Hf8NiGe3 (space group P422), +3% shear strain between [100] and [001] by DFT-r2SCAN -> mean nearest-neighbour (NN) spacing 2.708 angstrom, minimum distance from Hf to its nearest neighbors 2.729 angstrom, longest Hf–neighbour distance in the first coordination sphere 3.557 angstrom
triclinic MnCoPd₂Ni₈ (space group P-1, #2), (001) biaxial strain, ε∥ = +2.4%, ε⊥ = 0 by DFT-r2SCAN -> mean nearest-neighbour (NN) spacing 2.483 angstrom, longest Pd–neighbour distance in the first coordination sphere 2.679 angstrom
rhombohedral Fe₇Cr₆ (space group R-3m, #166), (0001) biaxial strain, ε∥ = +2%, ε⊥ = 0 by DFT-PBEsol (remark: doubtful) -> mean nearest-neighbour (NN) spacing 2.320 angstrom, minimum distance from Fe to its nearest neighbors 2.261 angstrom, longest Fe–neighbour distance in the first coordination sphere 2.729 angstrom
tetragonal AuBiOSe (space group P4/nmm, #129), cell parameters taken from AgBiOSe by DFT-HSE06 -> mean nearest-neighbour (NN) spacing 2.570 angstrom, average Au-site bond length (8 nearest neighbors) 2.811 angstrom
monoclinic Ge₃As₂Sb (space group C2/m, #12), (001) biaxial strain, ε∥ = +3%, ε⊥ = 0 by HSE06+D3 -> mean nearest-neighbour (NN) spacing 2.492 angstrom, minimum distance from Ge to its nearest neighbors 2.447 angstrom, longest Ge–neighbour distance in the first coordination sphere 2.668 angstrom
antiperovskite Sr3SnO (space group Pm-3m), +3% shear strain between [110] and [001] by DFT-r2SCAN -> mean nearest-neighbour (NN) spacing 2.782 angstrom, minimum distance from Sn to its nearest neighbors 3.605 angstrom, longest Sn–neighbour distance in the first coordination sphere 3.682 angstrom
chalcopyrite MgSiAs₂, +1.5% [100]/[001] shear strain by DFT-HSE06 -> mean nearest-neighbour (NN) spacing 2.418 angstrom, minimum distance from Si to its nearest neighbors 2.351 angstrom, longest Si–neighbour distance in the first coordination sphere 2.361 angstrom
orthorhombic ScGeNO₂ (space group I2₁2₁2₁, #24), cell parameters taken from ScHfNO₂ by DFT-HSE06 -> mean nearest-neighbour (NN) spacing 2.075 angstrom, average Ge-site bond length (6 nearest neighbors) 2.083 angstrom
rhombohedral InAlO₃ (space group R3c, #161), (0001) biaxial strain, ε∥ = -1.5%, ε⊥ = 0 by DFT-r2SCAN -> mean nearest-neighbour (NN) spacing 1.909 angstrom, minimum distance from In to its nearest neighbors 2.081 angstrom, longest In–neighbour distance in the first coordination sphere 2.266 angstrom
rhombohedral CuNbO₃ (space group R-3, #148), cell parameters taken from MnNbO₃ by DFT-r2SCAN -> mean nearest-neighbour (NN) spacing 1.949 angstrom, average Cu-site bond length (6 nearest neighbors) 2.265 angstrom
tetragonal Fe₃GeO₄ (space group I-42m, #121), cell parameters taken from Cu₃GeO₄ by DFT-r2SCAN -> mean nearest-neighbour (NN) spacing 1.866 angstrom, average Fe-site bond length (4 nearest neighbors) 2.041 angstrom
tetragonal Mo₂N (space group P4₂/mnm, #136), cell parameters taken from V₂N by DFT-r2SCAN -> mean nearest-neighbour (NN) spacing 1.909 angstrom, average Mo-site bond length (3 nearest neighbors) 1.979 angstrom
tetragonal NaCdSi (space group P4/nmm, #129), cell parameters taken from NaAlSi by DFT-r2SCAN -> mean nearest-neighbour (NN) spacing 2.773 angstrom, average Cd-site bond length (4 nearest neighbors) 2.709 angstrom
rhombohedral FeCoPt₅ (space group R3m, #160), +1.5% [0001] uniaxial strain, lateral dimensions fixed by DFT-PBEsol -> mean nearest-neighbour (NN) spacing 2.631 angstrom, minimum distance from Co to its nearest neighbors 2.595 angstrom, longest Co–neighbour distance in the first coordination sphere 2.714 angstrom
monoclinic PbGeAl₂F₁₀ (space group C2, #5), cell parameters taken from PbGeGa₂F₁₀ by DFT-PBEsol -> mean nearest-neighbour (NN) spacing 1.889 angstrom, average Al-site bond length (6 nearest neighbors) 1.863 angstrom
CaZrPI (space group R3m), on the lattice of SrZrPI by DFT-r2SCAN -> mean nearest-neighbour (NN) spacing 2.849 angstrom, average Ca-site bond length (3 nearest neighbors) 2.836 angstrom
GaAl4N2As3 (space group I-4m2), on the lattice of InAl4N2As3 by DFT-r2SCAN -> mean nearest-neighbour (NN) spacing 2.200 angstrom, average Ga-site bond length (4 nearest neighbors) 2.403 angstrom
orthorhombic tridymite (SiO₂) (space group C222₁, #20), +5.4% [001]/[100] shear strain by DFT-HSE06 -> mean nearest-neighbour (NN) spacing 1.606 angstrom, minimum distance from O to its nearest neighbors 1.603 angstrom, longest O–neighbour distance in the first coordination sphere 1.611 angstrom
monoclinic Sn₇STe₆ (space group C2/m, #12), cell parameters taken from Pb₇STe₆ by DFT-r2SCAN -> mean nearest-neighbour (NN) spacing 3.103 angstrom, average Sn-site bond length (6 nearest neighbors) 3.232 angstrom
orthorhombic BiInSb₂Te₆ (space group Imm2, #44), +3.6% [001]/[010] shear strain by DFT-r2SCAN -> mean nearest-neighbour (NN) spacing 3.090 angstrom, minimum distance from In to its nearest neighbors 3.161 angstrom, longest In–neighbour distance in the first coordination sphere 3.215 angstrom
trigonal La₂GeBr₂ (space group P-3m1, #164), +3.38% [1-100]/[11-20] shear strain by HSE06+D3 -> mean nearest-neighbour (NN) spacing 3.057 angstrom, minimum distance from Br to its nearest neighbors 3.081 angstrom, longest Br–neighbour distance in the first coordination sphere 3.100 angstrom
Ca4Zr3O10 (space group I4/mmm), on the lattice of Sr4Zr3O10 by DFT-r2SCAN -> mean nearest-neighbour (NN) spacing 2.200 angstrom, Ca-site bond distance averaged over the first neighbor shell 2.897 angstrom
hexagonal ReCo₃ (space group P6₃/mmc, #194), cell parameters taken from ReIr₃ by DFT-PBEsol -> mean nearest-neighbour (NN) spacing 2.585 angstrom, average Co-site bond length (12 nearest neighbors) 2.723 angstrom
UO3 (space group P212121), +5.4% shear strain between [100] and [010] by DFT-r2SCAN (remark: doubtful: two programs disagree under PBEsol) -> mean nearest-neighbour (NN) spacing 1.931 angstrom, minimum distance from U to its nearest neighbors 1.833 angstrom, longest U–neighbour distance in the first coordination sphere 1.872 angstrom
tetragonal ZrCrIr₆ (space group P4/mmm, #123), cell parameters taken from TaCrIr₆ by DFT-r2SCAN -> mean nearest-neighbour (NN) spacing 2.670 angstrom, average Zr-site bond length (12 nearest neighbors) 2.770 angstrom
rhombohedral Ga₄AlP₅ (space group R3m, #160), (0001) biaxial strain, ε∥ = +2.4%, ε⊥ = 0 by DFT-r2SCAN -> mean nearest-neighbour (NN) spacing 2.380 angstrom, minimum distance from Al to its nearest neighbors 2.382 angstrom, longest Al–neighbour distance in the first coordination sphere 2.403 angstrom
rhombohedral Ba₂SrTa₂O₈ (space group R-3m, #166), cell parameters taken from Ba₂SrV₂O₈ by DFT-HSE06 -> mean nearest-neighbour (NN) spacing 1.985 angstrom, average Ta-site bond length (4 nearest neighbors) 1.831 angstrom
trigonal Hf₄Ga₂GeC (space group P-3m1, #164), cell parameters taken from Ti₄Ga₂GeC by DFT-r2SCAN -> mean nearest-neighbour (NN) spacing 2.521 angstrom, Hf-site bond distance averaged over the first neighbor shell 2.734 angstrom
Co2Ni3Cu2Al7 (space group Amm2), -3% biaxial strain in the (010) plane, other dimensions held by DFT-r2SCAN -> mean nearest-neighbour (NN) spacing 2.399 angstrom, minimum distance from Al to its nearest neighbors 2.363 angstrom, longest Al–neighbour distance in the first coordination sphere 2.903 angstrom
Ag5Pt2 (space group I4/mmm), on the lattice of Ag5Cu2 by DFT-r2SCAN -> mean nearest-neighbour (NN) spacing 2.765 angstrom, average Pt-site bond length (13 nearest neighbors) 2.864 angstrom
ScIrCo2 (space group P4/mmm), on the lattice of ScIrRh2 by DFT-r2SCAN -> mean nearest-neighbour (NN) spacing 2.758 angstrom, average Co-site bond length (12 nearest neighbors) 2.760 angstrom
tetragonal MnNi₅Fe₂ (space group I4/mmm, #139), (001) biaxial strain, ε∥ = -3%, ε⊥ = 0 by DFT-PBEsol -> mean nearest-neighbour (NN) spacing 2.406 angstrom, minimum distance from Ni to its nearest neighbors 2.406 angstrom, longest Ni–neighbour distance in the first coordination sphere 2.457 angstrom